Calculated properties

Compound, Case, Functional, Ionization potential [eV]
gallium monophosphide, "(110) film, thickness: approx. 10 Å", DFT (r2SCAN), 5.6